Computed values

Calculations on rhombohedral KBiTe2 [R-3m, no. 166] (+1.6% biaxial strain in the (0001) plane) with HSE06@PBE yield a theoretical VBM–CBM gap of 1.43 eV. With r²SCAN, we obtain for L12 PtAu3 [Pm-3m] (+0.5% uniaxial strain along [111]) a cell volume per atom of 17.0 Å3/atom. With GGA-PBEsol, we obtain for monoclinic TaSbO5 [P2/m, no. 10] a lowest zone-center optical phonon frequency (negative if imaginary) of -91.20 cm-1, an ε∞ (isotropic average) of 4.905 and a directionally averaged long-wavelength refractive index of 2.215. Calculations on monoclinic AgZn2InSe4 [Pm, no. 6] with PET-MAD-S 1.6 (machine-learned potential) yield an arithmetic mean of the Voigt and Reuss shear moduli of 18.35 GPa and a VRH Young's modulus of 49.24 GPa.